DFT results

[r2SCAN] In3Ga2Al2Sb7 (I-4m2): theoretical band-gap energy = 0.48 eV
[HSE06] Fe2BiSbO8 (Immm), +2.4% strain applied along the [100] axis (remark: doubtful: the k-points may have missed a band edge, or a crossing of bands): theoretical band-gap energy = 1.99 eV
[PBEsol] hexagonal La2O3 (P-3m1), +3% uniaxial deformation along [11-20], cell otherwise fixed: theoretical band-gap energy = 3.65 eV [measured: unstrained La2O3 (P-3m1): band gap = 6.0 eV (indirect, approximate)]
[M11] PbC2O4 (C2/c), lattice fixed to that of SnC2O4: theoretical band-gap energy = 9.76 eV